HfV2O6 [C2/m] was studied in r2SCAN+U, where its density equals 5.10 g/cm³ and its energy above competing phases equals 57 meV/atom.

LiMg$_2$Bi$_2$ [P-3m1] was studied in r2SCAN+rVV10, where its volume equals 27.2 Å³/atom.